First-principles data

compound	symmetry	system	theory	remark	γ_surf [J m⁻²]
W2Mo5	I4/mmm, No. 139	(101)-oriented surface, 9.3 Å thick	r2SCAN+SOC	-	3.68
Ti5NbAl6	Immm, No. 71	(001)-oriented surface, 5.9 Å thick	PET-OMat-S (machine-learned potential)	-	1.59
In2AlAs3	C2, No. 5	(100)-oriented surface, 6.3 Å thick	BLYP	doubtful: it includes the strain energy of another functional's geometry	0.48
Pt2AgB	R3m, No. 160	(11-20)-oriented surface, 4.5 Å thick	GGA-PBEsol	-	1.54
Ta5Fe	P4/mmm, No. 123	(101)-oriented surface, 12.1 Å thick	GGA-PBEsol	-	2.87
YRh2Bi2	Pmmn	(010) surface, 7.1 Å film	HSE	doubtful: it includes the strain energy of another functional's geometry	0.85
Ba2PdPH	P21/m, No. 11	(010)-oriented surface, 6.6 Å thick	DFT-LDA	doubtful: it includes the strain energy of another functional's geometry	0.66
Hf2Pd3In	P-3m1, No. 164	(10-10)-oriented surface, 12.0 Å thick	r²SCAN	-	1.61
Rb2MgZn2Se4	C2/m, No. 12	(010)-oriented surface, 8.0 Å thick	HSE	-	0.42
MoAl4	I4/m	(100) surface, 16.4 Å film	r²SCAN	-	1.95
Ta3W2Mo3	Immm, No. 71	(100)-oriented surface, 8.0 Å thick	BEEF-vdW	doubtful: it includes the strain energy of another functional's geometry	3.58
Ca4In3	R-3	(10-10) surface, 8.3 Å film	PET-OMat-S (machine-learned potential)	-	0.58
AcZnAsO	P4/nmm	(100) surface, 6.2 Å film	MACE-MPA-0 (machine-learned potential)	-	0.81
Mg4HfAg5	P4/mmm	(101) surface, 12.5 Å film	SevenNet-l3i5 (machine-learned potential)	-	0.92
Bi2Se3	P21/m, No. 11	(100)-oriented surface, 7.2 Å thick	WC	doubtful: it includes the strain energy of another functional's geometry	0.13
Ag5Al	Cmmm, No. 65	(010)-oriented surface, 6.0 Å thick	GGA-PBEsol	-	1.15